With MEAM (force field), we obtain for the (100) surface plane of NiCoFe in C2/m, monoclinic (18.1 Å thick film) a specific surface energy of 1.83 J m-2.
With DFT (PBEsol), we obtain for the (001) surface of HfTiO4 in P2/c (10.1 Å film) a specific surface energy of 1.18 J m-2.
Calculations on the (001) surface plane of FeB (iron monoboride) in Pnma, orthorhombic (4.0 Å thick film) with DFT (PBEsol) yield a specific surface energy of 3.23 J m-2.
With DFT (r2SCAN), we obtain for the (111) surface plane of K (elemental potassium) in Im3̄m, cubic (21.4 Å thick film) (remark: doubtful: it includes the strain energy of another functional's geometry) a specific surface energy of 0.15 J m-2. Measurements on K (bcc, Im-3m) find a mean surface energy of 0.149 J/m².
Calculations on the (112̄0) surface plane of TiKSe₂ in R3m, rhombohedral (7.5 Å thick film) with DFT-LDA (remark: doubtful: it includes the strain energy of another functional's geometry) yield a specific surface energy of 0.45 J m-2.
With optB86b-vdW, we obtain for the (101̄1) surface plane of rhombohedral elemental antimony (3.6 Å thick film) (remark: doubtful: it includes the strain energy of another functional's geometry) a specific surface energy of 0.40 J m-2.
With DFT (r2SCAN), we obtain for the (001) surface of MoSi2-type AlAu2 in I4/mmm (8.8 Å film) (remark: doubtful: it includes the strain energy of another functional's geometry) a specific surface energy of 1.28 J m-2.
Calculations on the (110) surface of B2 RuAl in Pm-3m (4.2 Å film) with DFT (PBE) yield a specific surface energy of 2.38 J m-2.
With DFT (PBE), we obtain for the (11-20) surface of theta-TaN in P-6m2 (5.9 Å film) a specific surface energy of 3.00 J m-2.
With DFT-LDA, we obtain for the (110) surface plane of Ru₂TaSc in Fm3̄m, cubic (11.1 Å thick film) (remark: doubtful: it includes the strain energy of another functional's geometry) a specific surface energy of 2.72 J m-2.
Calculations on the (11-20) surface of RuCuAl4 in R-3m (6.1 Å film) with DFT (PBEsol) yield a specific surface energy of 1.53 J m-2.
With DFT-LDA, we obtain for the (111) surface plane of LaB₆ (lanthanum hexaboride) in Pm3̄m, cubic (4.8 Å thick film) (remark: doubtful: it includes the strain energy of another functional's geometry) a specific surface energy of 2.02 J m-2.
With DFT (PBEsol), we obtain for the (001) surface plane of Mo₂W in Fmmm, orthorhombic (13.3 Å thick film) a specific surface energy of 3.15 J m-2.
Calculations on the (100) surface plane of MnLaSi in P4/nmm, tetragonal (8.0 Å thick film) with MACE-MPA-0 (machine-learned potential) yield a specific surface energy of 0.84 J m-2.
With SevenNet-l3i5 (machine-learned potential), we obtain for the (010) surface plane of TiZrSi₂ in Pmc2₁, orthorhombic (5.1 Å thick film) a specific surface energy of 1.96 J m-2.
With DFT (PBEsol), we obtain for the (101̄0) surface plane of AgKBr₂ in P3̄m1, trigonal (11.0 Å thick film) a specific surface energy of 0.13 J m-2.